DFT results

We ran BEEF-vdW on AgCu₃ (11-20) (space group R-3m, no. 166) (film thickness 4.0 Å) (remark: doubtful: it includes the strain energy of another functional's geometry) and found that its specific surface energy is 1.1 J/m².
We ran GGA-PBEsol on Ti₂Ga (001) (space group Cmcm, no. 63) (film thickness 6.8 Å) and found that its specific surface energy is 2.0 J/m².
When Ta₂Nb₂CN (11-20) (space group P3m1, no. 156) (film thickness 4.7 Å) is calculated with GGA-PBEsol, the specific surface energy is 3.2 J/m².
When Ti₈N₃O₂ (110) (space group C2/m, no. 12) (film thickness 15.1 Å) is calculated with MACE-MPA-0 (machine-learned potential), the specific surface energy is 1.9 J/m².
We ran r2SCAN+SOC on Ga₂AlN₂P (100) (space group Imm2, no. 44) (film thickness 10.2 Å) (remark: doubtful: it includes the strain energy of another functional's geometry) and found that its specific surface energy is 1.0 J/m².
We ran r²SCAN on HfTiSi (10-10) (space group P-62m, no. 189) (film thickness 12.0 Å) and found that its specific surface energy is 2.5 J/m².
We ran GGA-PBEsol on Zr₄CrZn₃ (110) (space group P4/mmm, no. 123) (film thickness 11.6 Å) and found that its specific surface energy is 1.9 J/m².
When the (100) surface of RbNaS (space group P4/nmm) (4.7 Å film) is calculated with PET-OMAD-S (machine-learned potential), the specific surface energy is 0.3 J/m².
We ran MACE-MPA-0 (machine-learned potential) on GdGa₂ (11-20) (space group P6/mmm, no. 191) (film thickness 4.2 Å) and found that its specific surface energy is 1.1 J/m².
We ran HSE12s on double perovskite La₂ZnTiO₆ (010) (film thickness 11.2 Å) (remark: doubtful: it includes the strain energy of another functional's geometry) and found that its specific surface energy is 1.1 J/m².
We ran LDA on ZrMoN (100) (space group P4/nmm, no. 129) (film thickness 6.4 Å) (remark: doubtful: it includes the strain energy of another functional's geometry) and found that its specific surface energy is 3.3 J/m².
We ran optPBE-vdW on CrNiP (001) (space group Pnma, no. 62) (film thickness 6.7 Å) (remark: not the ground state; doubtful: it includes the strain energy of another functional's geometry) and found that its specific surface energy is 1.8 J/m².
When Ba₂NbO₄ (001) (space group I4/mmm, no. 139) (film thickness 6.6 Å) is calculated with GGA-PBEsol, the specific surface energy is 0.5 J/m².
We ran optB88-vdW on SrRhAs (001) (space group P2₁3, no. 198) (film thickness 13.0 Å) (remark: doubtful: it includes the strain energy of another functional's geometry) and found that its specific surface energy is 1.1 J/m².
We ran r²SCAN on CaCuBi (10-10) (space group P6₃mc, no. 186) (film thickness 4.0 Å) and found that its specific surface energy is 0.8 J/m².
We ran r²SCAN on Mg₃RhGa₂ (010) (space group Immm, no. 71) (film thickness 8.8 Å) and found that its specific surface energy is 1.0 J/m².
We ran r2SCAN+rVV10 on B₄PAs₂Sb (11-20) (space group R3m, no. 160) (film thickness 3.4 Å) and found that its specific surface energy is 1.2 J/m².
We ran HISS on the (001) surface of HfB (space group Cmcm) (6.4 Å film) (remark: doubtful: it includes the strain energy of another functional's geometry) and found that its specific surface energy is 3.0 J/m².
When Cr₄Ni (010) (space group Fmmm, no. 69) (film thickness 5.8 Å) is calculated with MEAM (force field), the specific surface energy is 2.2 J/m².
When CdHgOSe (100) (space group Pca2₁, no. 29) (film thickness 10.0 Å) is calculated with r²SCAN, the specific surface energy is 0.4 J/m².
We ran GGA-PBEsol on WFe₂Al (110) (space group P4/mmm, no. 123) (film thickness 16.1 Å) and found that its specific surface energy is 2.7 J/m².
We ran SevenNet-l3i5 (machine-learned potential) on ScZnIn (10-10) (space group P-62m, no. 189) (film thickness 6.6 Å) and found that its specific surface energy is 0.9 J/m².
We ran HSE on the (11-20) surface of KCrO2 (space group P63/mmc) (7.6 Å film) (remark: not the ground state) and found that its specific surface energy is 1.1 J/m².
We ran PBEsol+D3 on Rb₃BAs₂ (110) (space group C2/c, no. 15) (film thickness 19.5 Å) (remark: doubtful: it includes the strain energy of another functional's geometry) and found that its specific surface energy is 0.3 J/m².